rhombohedral KBa3IrO6 in R-3c by r2SCAN => EFG V_zz (Ir) 23.2 ×10²¹ V/m², electric field gradient asymmetry η at the iridium nucleus 0.21, Ir quadrupolar coupling constant C_Q (absolute value) 458 MHz, highest Ir NQR frequency 231 MHz
filled skutterudite SrPt4Ge12 by r2SCAN => EFG V_zz (Pt) 5.24 ×10²¹ V/m², electric field gradient asymmetry η at the platinum nucleus 0.00
hexagonal Y3AgAu2In3 in P-62m by r2SCAN => EFG V_zz (Au) 15.8 ×10²¹ V/m², electric field gradient asymmetry η at the gold nucleus 0.00
Zr2AgAu in P4mm by r2SCAN => EFG V_zz (Au) -17.9 ×10²¹ V/m², electric field gradient asymmetry η at the gold nucleus 0.00, Au quadrupolar coupling constant C_Q (absolute value) 237 MHz, highest Au NQR frequency 118 MHz